Calculated properties

Within vdW-DF-cx, Ge4 Si2 Ti3 (C2, monoclinic) is found to have a density of states N(E) averaged over approximately EF ± 0.4 eV of 0.444 states/eV per atom.